DFT results

formula; space group; method; formation energy [eV atom⁻¹]
Se2TeZn3; P3m1, #156; r2SCAN+rVV10; -0.70
Bi4S3Te3; R3m, #160; r2SCAN+rVV10; -0.35
BiAl(BO3)2; R-3; HSE06; -2.35
ErNaP2S6; P-31c, #163; r2SCAN+rVV10; -1.05